Crystal & Space group & System & Functional & Result \\
\hline
HfCo₂CSi & Cmcm, #63 & neutral C vacancy, 30-atom cell & r2SCAN+rVV10 & density of electronic states g(E) within roughly 0.4 eV on either side of the Fermi level 0.639 states/eV per atom \\
HfTi3CrN4 & Cm & - & DFT (r2SCAN) & density of electronic states g(E) within roughly 0.4 eV on either side of the Fermi level 0.412 states/eV per atom; spin polarisation near the Fermi level -10.00 %; maximum site-projected spin moment 2.056 Bohr magnetons; Ti₄CrN₄–Hf₄CrN₄ mixing energy (I4/m endmembers as reference) 16.33 meV/atom \\